Simulation summary

## orthorhombic CdAlB4 in Immm
PBEsol results
average DOS within approximately ±0.2 eV of the Fermi level: 0.149 states/eV per atom
GH: 81.90 GPa
isotropic Young's modulus in the Voigt–Reuss–Hill (VRH) scheme: 212.5 GPa
ħω_p (directional average): 7.445 eV
mean ρ0 × λ over crystal directions: 10.91 10⁻¹⁶ Ω m²
Poisson's ratio from the Hill-averaged bulk and shear moduli: 0.297

## cubic Ta3Rh in Pm-3n
PBEsol results
volume per atom: 16.7 A^3/atom

## In4N3P in Cm
PBEsol results
volume per atom: 17.7 A^3/atom

## trigonal BaSnSb2O8 in P-3m1
TASK results
remark: doubtful
hole effective mass (harmonic mean over directions): 2.349 mₑ

## tetragonal BaIn2Ga2 in I4/mmm, at a pressure of 6 GPa
MS1 results
average DOS within approximately ±0.2 eV of the Fermi level: 0.203 states/eV per atom

## orthorhombic K4Na3LiS2Se2 in Fmm2
PBEsol results
relative permittivity εr (electronic contribution, averaged over directions): 3.808
orientationally averaged refractive index in the long-wavelength limit: 1.951

## hexagonal MoPd5 in P-62m
r2SCAN results
average DOS within approximately ±0.2 eV of the Fermi level: 0.936 states/eV per atom
ħω_p (directional average): 3.084 eV
ab-plane unscreened plasma frequency: 3.029 eV
unscreened plasma frequency along c: 3.191 eV
mean ρ0 × λ over crystal directions: 13.82 10⁻¹⁶ Ω m²
(ρλ)_ab: 14.26 10⁻¹⁶ Ω m²

## CdS in P63mc
r2SCAN results
computed energy band gap: 1.56 eV
experimental value: CdS (phase not stated): band gap = 2.3 eV (Pt-loaded photocatalyst)